First-principles data

Within r2SCAN+rVV10, wurtzite Al0.83Sc0.17N with La on 12.5% of the cation sites (stress-free, one quasi-random Al34Sc8La6N48 cell) is found to have a mean Born effective charge of Al (perpendicular to c) of 2.63 e, a mean Born effective charge of Al (along c) of 2.76 e, a mean Born effective charge of La (perpendicular to c) of 3.74 e, a mean Born effective charge of La (along c) of 3.90 e, a mean Born effective charge of Sc (perpendicular to c) of 3.14 e and a mean Born effective charge of Sc (along c) of 3.35 e. Within r2SCAN (VASP), Ga_Si at a single Shockley stacking fault (1SSF) of type (3,1) on (0001) in SiC (P6₃mc) (polytype 4H, Zhdanov indices listed towards the silicon face, defect charge -1, with respect to its bulk h site on whichever side of the polar fault is lower in energy) (remark: not checked against measurements; uncertain by about 0.005 eV from the potential step across the fault) is found to have a site energy (0.9 Å from the fault's middle towards the anion face, in cubic stacking) of 0.017 eV, a site energy (1.6 Å from the fault's middle towards the cation face, in hexagonal stacking) of -0.062 eV, a site energy (3.5 Å from the fault's middle towards the anion face, in cubic stacking) of 0.066 eV, a site energy (4.1 Å from the fault's middle towards the cation face, in hexagonal stacking) of -0.018 eV and a site energy (13.5 Å from the fault's middle towards the anion face, in cubic stacking) of 0.064 eV. Within DFT (r2SCAN), the Al_{Ga}–Oᵢ complex in InGaZnO₄ (P2/m) (Ga and Zn ordered in rows, charge +2, C1 symmetry, local vibrational mode: the 3rd highest of 5, an asymmetric O-O-O stretch) (remark: its lab check passed, but had no case like this) is found to have a harmonic wavenumber of 760 cm-1 and a harmonic wavenumber (¹⁸O in place of ¹⁶O at the defect's O) of 739 cm-1. Within ωB97M-V//PBE0-D3(BJ), the gas-phase reaction SiCl3(StBu) → SiCl3(SH) + Me2C=CH2 (remark: not checked against measurements) is found to have a reaction enthalpy at 298 K of 77.4 kJ/mol, a Gibbs energy of reaction at 298 K and 1 bar of 21 kJ/mol, a Gibbs energy of reaction at 500 K and 1 bar of -19 kJ/mol and a Gibbs energy of reaction at 700 K and 1 bar of -59 kJ/mol. aqueous [Fe(C3H7NO2)(OH)(H2O)4]²⁺ (octahedral, sextet, ligand bound by 1 carboxyl O, protonated at amine N; ligand, in any protonation state: β-alaninate) was studied in ωB97M-V/SMD//B3LYP-D4 with 12 explicit outer waters, where its total intrinsic atomic orbital charge on the outer waters equals 0.54 e. Within DFT (r2SCAN), a Ga atom (neighbours O at 1.79, 1.88 and 1.92 Å; nearest metal In at 3.12 Å; 1.79 Å from the defect) with the most spin in its sphere at an O vacancy (charge +1; the missing O was bonded to 1 In and 2 Ga; nearest metals In at 1.4 Å, Ga at 1.8 Å, Ga at 3.2 Å, Ga at 3.3 Å and Ga at 3.4 Å) in a-In–Ga–Zn–O with cation ratio In:Ga:Zn = 1:4:1 (remark: a learned potential made the glass; this form is never the stable one in HSE06) is found to have a net s spin on the atom (in its PAW sphere) of 0.058 electrons, a net p spin on the atom (in its PAW sphere) of 0.079 electrons and a net d spin on the atom (in its PAW sphere) of 0.012 electrons. Within ωB97M-V//ωB97X-D3(BJ), gas-phase dissociative attachment (e + TeH(SiH₃) → SiH₃⁻ + TeH) (remark: not checked against measurements) is found to have a thermochemical threshold energy at 0 K of 1.18 eV. Within r2SCAN + spin-orbit coupling, Ni₂Zn₃Ge (Fd3̄m) (r²SCAN geometry) is found to have a ballistic conductance per area (across the (001) plane) of 0.558 ×10¹⁵ S/m², a ballistic conductance per area (across the (110) plane) of 0.568 ×10¹⁵ S/m² and a ballistic conductance per area (across the (111) plane) of 0.562 ×10¹⁵ S/m². Within LC-ωPBE-D3(BJ)/SMD//B3LYP-D4, the wet-etch reaction in which aqueous F⁻ breaks the Si-H bond of a Si(GeH₃)(SiH₃)₂-H cluster modeling SiGe (microsolvated by 3 extra waters, 1 mol/L etchant, associative route) (remark: this method missed its lab check) is found to have a Gibbs energy barrier at 25 °C (largest rise from the reactants or any minimum reached first) of 136.2 kJ/mol and a log10 of the Eyring rate per bond in s⁻¹ (25 °C, 1 mol/L of etchant) of -11.1. an interstitial O2 molecule in amorphous Ga-Zn oxide (Ga:Zn = 5:1) (at a site beside a void where it rests at charge 0 as a triplet O2 molecule, with O bonded to Zn at 2.46 Å, and O bonded to no metal) was studied in DFT (r2SCAN) (remark: a learned potential made the glass; not checked against measurements, and a related check on crystals missed; one site in one model), where its effective correlation energy U equals 0.15 eV. A Cᵢ center in diamond cubic Si (Fd3̄m) (charge -1, Cs symmetry, local vibrational mode: the highest of 2) was studied in DFT (r2SCAN), where its share of the mode's kinetic energy (on the defect's C) equals 0.82, its share of the mode's kinetic energy (on a Si 1.80 Å from the defect's C, the higher in share of 2 such) equals 0.08, its share of the mode's kinetic energy (on a Si 1.80 Å from the defect's C, the lower in share of 2 such) equals 0.05, its share of the mode's kinetic energy (on a Si 1.76 Å from the defect's C) equals 0.04 and its angle of the motion from a ⟨111⟩ direction (for the defect's C) equals 14 degrees. An Au_{Ga} center in corundum-type Ga₂O₃ was studied in DD-RSH-CAM (remark: spin-orbit coupling matters here, and is left out; less sure for a partly filled d or f shell; the host's gap may be too wide), where its transition level above valence band (-1/-2) equals 4.32 eV and its transition level below conduction band (-1/-2) equals 1.59 eV. ZrO₂ (polar orthorhombic, Pca2_1) co-doped with Y on 6.25% and Ti on 3.12% of cation sites, with charge-compensating vacancies on 1.56% of the O sublattice (fully relaxed, one Zr₂₉Y₂TiO₆₃ special quasirandom structure (SQS), single-domain, x_1 along the long axis and x_3 along P, with P referenced to fluorite) was studied in DFT (r2SCAN) (remark: not checked against measurements), where its elastic constant C44 equals 76 GPa, its elastic constant C55 equals 66 GPa and its elastic constant C66 equals 106 GPa. Within rev-vdW-DF2, the reaction cyclo[CH(SiH)CHCHCHCH]* → (Cp)* + SiH* on Si-terminated C54-TiSi2(111) (remark: this method missed its lab check) is found to have an activation barrier from the adsorbed reactant of 0.54 eV. Within PBEsol on HSE06 geometries, a Cu_{Zn} center in B4 ZnO (charge +1, spin 1, about C1 symmetry, nucleus: O with 1 Cu at 1.89 Å and 3 Zn at 2.03 to 2.04 Å, 1.89 Å from the atom with the most spin, mean of 2 alike) is found to have an isotropic ¹⁷O hyperfine coupling a of -15.8 MHz, an axial ¹⁷O hyperfine coupling b (A∥ = a + 2b) of -13.1 MHz, a quadrupole coupling eQVzz/h of ¹⁷O of -3.10 MHz and a net spin on the atom (in its Voronoi cell) of 0.205 electrons. Within harmonic transition-state theory on rev-vdW-DF2, the reaction CH3CHCH* → CH3CCH* + H* on Si-terminated hexagonal MoSi2(10-11) (remark: this method missed its lab check on barriers) is found to have a log10 of the forward rate constant in s⁻¹ (200 °C) of 6.5, a log10 of the forward rate constant in s⁻¹ (300 °C) of 7.6, a log10 of the forward rate constant in s⁻¹ (400 °C) of 8.3 and a log10 of the backward rate constant in s⁻¹ (300 °C, per site at unit coverages) of 5.2. the product complex of the gas-phase abstraction WF6 + SiCl3 → WF5 + SiCl3F (doublet) was studied in ωB97X-D3(BJ), where its entropy at 298 K and 1 bar relative to the separated reactants equals -140.7 J/(mol K), its total Hirshfeld charge on the first reactant's atoms equals -0.29 e and its net spin population on the first reactant's atoms equals 1.00. An O atom (bonded to 1 In and 2 Ga at 1.81 to 2.32 Å) in amorphous InGaO_x (In/Ga = 1/5) (quenched structure 1, no defects) was studied in r2SCAN with semicore states (remark: such values missed their lab check; a learned potential made the glass), where its quadrupole coupling C_Q of ¹⁷O equals 5.22 MHz. Within DLPNO-CCSD(T)/CBS//B3LYP-D4 plus ωB97M-V/SMD solvation with no outer waters and a literature proton hydration energy, the reaction [BF(OH)₃]⁻(aq) ⇌ [BOF(OH)₂]²⁻(aq) + H⁺(aq) (remark: the same calculation in ωB97M-V/SMD missed its lab check; the method's mean absolute error on like measurements is 4.4 log units) is found to have a pKa at 25 °C of 31.7. gaseous SiH3I⁺ (doublet, cation of: iodosilane) was studied in ωB97X-D3(BJ), where its Hirshfeld charge on the Si atom equals 0.45 e, its Hirshfeld charge on each H atom equals -0.01 e, its Hirshfeld charge on the I atom equals 0.57 e, its Hirshfeld spin population on the Si atom equals 0.03, its Hirshfeld spin population on each H atom equals 0.00 and its Hirshfeld spin population on the I atom equals 0.94. Within r2SCAN+rVV10, rutile-phase TiO₂ containing 1 Mg and 2 Ta in place of Ti atoms per 16 formula units (lowest-energy config. found, stress = 0, SG Cm) (remark: not checked against measurements; the rutile cell can't hold a distortion that may lower it) is found to have a largest displacement of O from its ideal site of 0.10 Å. Within rev-vdW-DF2, the reaction Ir(MeCp)(chd)(g) + 63/2 O3(g) → Ir(s) + 12 CO2(g) + 63/2 O2(g) + 15/2 H2O(g) (chd: 1,3-cyclohexadiene) (remark: this method missed its lab check, putting depositions too far uphill) is found to have an electronic reaction energy of -107.52 eV, a reaction free energy with each gas at 1 bar (200 °C) of -119.84 eV, a reaction free energy with each gas at 1 bar (300 °C) of -122.52 eV and a reaction free energy with each gas at 1 bar (400 °C) of -125.14 eV. Within transition-state theory on rev-vdW-DF2//r2SCAN+rVV10 (no better than guessing on published processes), the initial uptake of tetrakis(dimethylamido)hafnium after the inhibitor trimethoxy(propyl)silane (100 Pa; a full layer wherever it stays) on bare W(110) versus amorphous Ta2O5 with 4.7 OH per nm² (precursor at 10 Pa) (remark: this method missed its lab check on sticking probabilities; first steps on ideal surfaces, not a film's selectivity; one patch of a glass that a learned potential made; the slab has a lower form; this approach missed its lab check on selectivity; uptake on Ta2O5 may be too high) is found to have a log10 of the uptake rate on W(110) over that on Ta2O5 (150 °C) of -18.4. Within PBEsol ΔSCF on r2SCAN geometries, the As_{Si}–C_{Si} complex in low quartz (SiO₂) (charge +1, atom: As with 4 O at 1.62 to 1.72 Å, part of the defect) (remark: such values missed their lab check) is found to have a core-level As 3d binding-energy shift (relative to As on Si's site at charge +1) of -1.46 eV. the gas-phase electron-impact dissociative ionization e + CH₂ClBr → CH₂Br⁺ + Cl + 2e was studied in B2GP-PLYP-D3(BJ)//ωB97X-D3(BJ) (remark: this method's mean absolute error is over its lab check's limit), where its thermochemical threshold energy at 0 K equals 11.86 eV. Within transition-state theory on r2SCAN+rVV10, a single W adatom on one layer of pseudomorphic Rh on Ru(0001) (remark: not checked against measurements; the added element's arrangement is assumed) is found to have a rate per path of hopping in the easiest direction (25 °C) of 460 s⁻¹, a rate per path of hopping in the easiest direction (100 °C) of 43000 s⁻¹, a rate per path of hopping in the easiest direction (250 °C) of 7.5e+06 s⁻¹ and a rate per path of hopping in the easiest direction (400 °C) of 1.3e+08 s⁻¹. Within r2SCAN+rVV10, the Wulff shape of monoclinic (P21/c) HfO2 (with water at a chemical potential of -1.5 eV from a free molecule's energy at 0 K, built from the faces (-101), (-111), (001), (010), (011), (100), (101), (110), (111)) (remark: not checked against measurements) is found to have an area share of the (011) faces of 11 %, an area share of the (110) faces of 11 % and an area share of the (101) faces of 3 %. a free-standing (101) slab of polar orthorhombic (Pca21) ZrO₂ with 8 cation layers (polar axis: c, adsorbed H₂O: 2 per face, cell area: 37 Å²) was studied in r2SCAN on r2SCAN+rVV10 geometries (remark: not checked against measurements), where its energy of the crystal that it was cut from relative to the bulk monoclinic (P21/c) phase equals 50.0 meV per cation. a free-standing (011) slab of polar orthorhombic (Pca21) Hf₀.₅Zr₀.₅O₂ with 6 cation layers (c as the polar axis, Hf layers alternating with Zr layers, 37 Å² surface cell with 1 H⁺ bound to the negative side and 1 OH⁻ to the positive side) was studied in r2SCAN on r2SCAN+rVV10 geometries (remark: not checked against measurements), where its surface energy (mean of both faces, relative to the crystal and free H2O at 0 K) equals 1.20 J/m², its energy relative to the bulk monoclinic (P21/c) phase and free H2O at 0 K equals 521.3 meV per cation, its energy of the crystal that it was cut from relative to the bulk monoclinic (P21/c) phase equals 54.6 meV per cation and its energy change from the bare film (per pair of charges put on the faces, taking up H2O, negative if favorable) equals -3.099 eV. the reaction of SiH(CH₃)₃ with HI to form SiHI(CH₃)₂ and CH₄ in the gas phase was studied in transition-state theory with Eckart tunneling on ωB97M-V//ωB97X-D3(BJ) (remark: this method missed its lab check on rates), where its log10 of the reaction probability per collision (100 °C, high-pressure limit) equals -23.0, its log10 of the reaction probability per collision (200 °C, high-pressure limit) equals -18.9, its log10 of the reaction probability per collision (300 °C, high-pressure limit) equals -16.3 and its log10 of the reaction probability per collision (400 °C, high-pressure limit) equals -14.4. an O vacancy near the interface of Al2O3 on Al0.25Ga0.75N(0001) (1.1 Å into the amorphous Al2O3 from interface 2, the N face, (000-1), of Al0.25Ga0.75N against Al2O3, at a site bonded to 3 Al) was studied in hybrid DFT (HSE06) (remark: one site in one model; a nearby site is lower; a lower state of another sort isn't counted; the defect moves or rebonds away from this site; a lower structure may be missing; this method missed its lab check), where its transition level above valence band of Al0.25Ga0.75N (+2/0) equals 1.72 eV, its transition level below conduction band of Al0.25Ga0.75N (+2/0) equals 1.99 eV, its transition level above valence band of amorphous Al2O3 (+2/0) equals 2.66 eV and its transition level below conduction band of amorphous Al2O3 (+2/0) equals 2.78 eV. An O atom (bonded to 2 Ga and 1 Zn at 1.83 to 1.94 Å) in a-In–Ga–Zn–O with cation ratio In:Ga:Zn = 1:3:6 (quenched structure 3, no defects) was studied in DFT (r2SCAN) (remark: such values missed their lab check; a learned potential made the glass), where its quadrupole coupling C_Q of ¹⁷O equals 5.61 MHz and its field-gradient asymmetry η equals 0.72.